Simulation summary

## tetragonal Ag2 Al2 Co1 [I4mm, #107], In at the Al position (12-fold site), on 1 of 10 sublattice sites
PBEsol results
density of states within about 0.4 eV of the Fermi level: 0.502 states/eV per atom
spin polarisation near the Fermi level: -7.87 %
net spin moment of the cell: 2.026 μB
largest spin moment on one atom: 0.463 μB

## ilmenite-type lithium niobate [R-3, #148], In at the Nb position, on 1 of 8 sublattice sites
N12 results
remark: doubtful: it includes the strain energy of another functional's geometry
substitution energy: 9.05 eV

## Y2Sc4Sn3O2 [I4/mmm], (101) surface, 8.5 Å film
HISS results
calculated band gap: 0.00 eV

## orthorhombic PtSi [Pnma], (110) surface, 4.5 Å film
MACE-MPA-0 (machine-learned potential) results
surface energy: 1.29 J/m²

## orthorhombic Al1 Ga2 La1 Pt1 (100) [Imm2, #44], slab thickness = 4.3 Å
r²SCAN results
mean distance to the nearest neighbour: 2.597 Å
distance between the film's outermost nuclei: 2.735 Å
shortest distance between two atoms: 2.450 Å

## K2NiF4-type Ca2SiO4 [I4/mmm], Pd substituting for Ca, 1 in 10
PET-OMat-S (machine-learned potential) results
substitution energy: 7.31 eV

## Pt5Pd3 [P4/mmm]
MACE-MPA-0 (machine-learned potential) results
bulk modulus: 214 GPa

## MoAl5 [P6322], V substituting for Mo, 1 in 6
rVV10 results
remark: doubtful: it includes the strain energy of another functional's geometry
substitution energy: 0.43 eV

## orthorhombic Co1 Cr1 P1 (010) [Pnma, #62], slab thickness = 7.0 Å
PBEsol results
net moment: 0.59 μB per atom

## tetragonal Al2 Ti1 V1 (100) [I4/mmm, #139], slab thickness = 9.6 Å
r²SCAN results
work function: 4.22 eV

## CrSi [P4/nmm], (100) surface, 10.5 Å film
PBEsol results
calculated band gap: 0.00 eV
experimental value: bulk CrSi (P213): band gap 0 eV (metallic, no gap)

## tetragonal phosphonium bromide (PH4Br) [P4/nmm, #129]
LDA results
calculated widest gap near the Fermi level: 4.366 eV
calculated gap between filled and empty levels: 4.366 eV

## orthorhombic Cs3 H4 Pd2 Rb1 [Amm2, #38]
N12 results
remark: doubtful
hole mass (harmonic mean over directions): 3.395 m_e

## cubic B1 Ni6 Y2 (111) [Fm-3m, #225], slab thickness = 13.4 Å
r2SCAN+rVV10 results
work function: 3.83 eV

## MgRh2In [Fm-3m], Ag substituting for Mg, 25% Ag
OFR2 results
density of states within about 0.4 eV of the Fermi level: 0.521 states/eV per atom

## ZnWO4 [P2/c], Si substituting for W, 1 in 4
HSE06 results
remark: doubtful
calculated widest gap near the Fermi level: 2.361 eV

## tetragonal Ba1 Cl4 Pb1 (101) [P4/mmm, #123], slab thickness = 12.2 Å
HSE06 results
ionization potential: 7.72 eV

## tetragonal Mo3 V5 (110) [P4/mmm, #123], slab thickness = 8.5 Å
r2SCAN+rVV10 results
work function: 4.78 eV

## monoclinic Sr1 Zn3 (100) [C2/m, #12], slab thickness = 10.6 Å
r²SCAN results
surface energy: 0.69 J/m²

## orthorhombic As5 Ga3 In5 P3 [Pmm2, #25], neutral missing As atom (site 4 of 4), 32 atoms per supercell
DSH results
calculated widest gap near the Fermi level: 0.563 eV
calculated gap between filled and empty levels: 0.000 eV

## tetragonal Mg1 Ni1 Rh2 [I-4m2, #119], neutral Mg on the Ni site, 32-atom supercell, elemental reference states
r²SCAN results
defect formation energy: -0.15 eV

## ZrNbAlC [P-6m2]
r²SCAN results
density of states within about 0.2 eV of the Fermi level: 0.371 states/eV per atom

## tetragonal Ag1 Pd1 Sc2 (110) [P4/mmm, #123], slab thickness = 14.1 Å
r²SCAN results
mean distance to the nearest neighbour: 2.800 Å
distance between the film's outermost nuclei: 11.84 Å
shortest distance between two atoms: 2.670 Å

## Co2In3AgCu4 [Amm2]
HSE06 results
calculated band gap: 0.00 eV